Calculated properties

Crystal & System & Theory & Remark & Transition-state energy (relative to the separated reactants) [eV] & Activation barrier (from the adsorbed state) [eV] & Reaction energy (from the separated reactants to the adsorbed products) [eV] & Reaction energy (from the separated reactants to the separated products) [eV] \\
\hline
amorphous SiO2 with 4.1 OH per nm² & reaction O-[C3H9Si]* + InMe3 → O-InMe2* + [C3H9Si]Me (InMe3 = trimethylindium) at a full inhibitor layer of (dimethylamino)trimethylsilane (bound by SiMe3(NMe2) + H* → SiC3H9* + C2H7N; 2.8 per nm²), less one molecule per cell,, 1.45 nm² cell & rev-vdW-DF2//r2SCAN+rVV10 & not checked against measurements; one patch of a glass that a learned potential made; the slab has a lower form & 1.68 & 2.22 & -0.27 & 0.22 \\